DFT results

* sapphire (aluminum(III) oxide), molybdenum atom occupying an aluminum lattice site (MoAl), neutral, 3 unpaired electrons, 1e20 defects/cm³: HSE06 (partly with r2SCAN force constants) + T-matrix and Boltzmann transport (remark: the same calculation in r2SCAN missed its lab check; leaves out scattering by the defect's spin or reorientation) mean phonon-defect scattering rate τ⁻¹ at 2 THz from the force-constant perturbation V_K alone 0.30 ns⁻¹, mean phonon-defect scattering rate τ⁻¹ at 3 THz from the force-constant perturbation V_K alone 1.5 ns⁻¹, mean phonon-defect scattering rate τ⁻¹ at 4 THz from the force-constant perturbation V_K alone 4.9 ns⁻¹, mean phonon-defect scattering rate τ⁻¹ at 6 THz from the force-constant perturbation V_K alone 23 ns⁻¹, mean phonon-defect scattering rate τ⁻¹ at 8 THz from the force-constant perturbation V_K alone 45 ns⁻¹, mean phonon-defect scattering rate τ⁻¹ at 12 THz from the force-constant perturbation V_K alone 100 ns⁻¹